| Compound | Symmetry | Method | Result |
|---|---|---|---|
| hexagonal Ir3Hf5B(21-31) surface | P6_3/mcm | GGA-PBEsol | surface energy 2.1 J/m2 |
| RhPdP | F-43m | GGA-PBEsol | magnetic moment 0.0 μB/atom |